DFT results

(Al,Ce):HfO2, tetragonal P42/nmc, 12.5% Al plus 6.25% Ce cation-site substitution with compensating vacancies on 3.12% of O sites, stress-free, Hf26Al4Ce2O62 SQS supercell, one configuration
functional: r²SCAN+rVV10
remark: not checked against measurements; the tetragonal cell is distorted, and is tetragonal only on average
B_VRH: 180 GPa
Hill average of the shear modulus, μ_H: 73 GPa

tetragonal P42/nmc Hf0.75Zr0.25O2 with Sc substituting 6.25% of the cation sites and charge-compensating vacancies on 1.56% of the O sites, stress-free, Hf23Zr7Sc2O63 SQS supercell, one configuration
functional: r²SCAN+rVV10
remark: not checked against measurements
B_VRH: 191 GPa
Hill average of the shear modulus, μ_H: 59 GPa

polar orthorhombic (Pca21) ZrO2 with N on 3.12% of the anion sites and F on 3.12% of the anion sites, fully relaxed Zr32O60N2F2 supercell
functional: HSE06
remark: not checked against measurements
B_VRH: 210 GPa
Hill average of the shear modulus, μ_H: 107 GPa

tetragonal (P42/nmc) HfO2 with In on 3.12% of the cation sites and Nb on 3.12% of the cation sites, stress-free, one quasi-random Hf30InNbO64 cell
functional: r²SCAN+rVV10
remark: not checked against measurements
B_VRH: 157 GPa
Hill average of the shear modulus, μ_H: 44 GPa